First-principles data

Task: estimate the r2SCAN result for an O vacancy near the (11-20)-oriented 4H-SiC/SiO2 interface (3.9 Å into the amorphous SiO2 from interface 1, at a site bonded to 2 Si) (remark: one site in one model; shallow levels aren't counted).
Answer: q (stable for all EF in the 4H-SiC gap) 0.00 e